When Br3 Cl1 Fr1 K2 Rb1 in Pm, #6 is calculated with MS1, the energy of mixing from FrRbK2Cl4 and FrRbK2Br4 in the P2/m structure is 1.709 meV/atom.